DFT results

Task: estimate the DFT (PBEsol) result for the band of the C-C stretch of CH bonded to two C (mixed with the bend of CH bonded to two C; the highest in wavenumber of 4 such; 2 modes per cell) at the reacting site after the step O-H* + SiPh(OMe)3 → O-SiPh(OMe)2* + MeOH on OH-terminated α-cristobalite SiO₂(101) with 4.9 single Si-OH groups per nm² (1.6 nm² supercell) (remark: the product may have lower forms).
Answer: average length of the bonds undergoing the stretching vibration 1.397 Å

Task: estimate the r2SCAN meta-GGA result for an O atom (bonded to 1 In, 1 Ga and 2 Zn; 3.28 Å from the defect) at an O vacancy holding two H (charge 0; as two H on metals; the missing O was bonded to 1 In, 1 Ga and 1 Zn; nearest metals Ga at 1.9 Å, Zn at 2.3 Å, In at 2.5 Å, Ga at 2.8 Å and Ga at 3.1 Å) in amorphous InGaZnO4 (remark: such values missed their lab check; a learned potential made the glass; includes a lasting rearrangement of the glass).
Answer: ¹⁷O QCC (C_Q) 1.06 MHz and asymmetry parameter η of the electric field gradient tensor 0.58